formula	space group	theory	largest screened d-shell local moment in the paramagnetic phase [μB]	maximum short-time (τ = 0) d-shell moment [μB]
rhombohedral CaZn3V2O8	R-3m	PBEsol+DMFT	0.969	1.540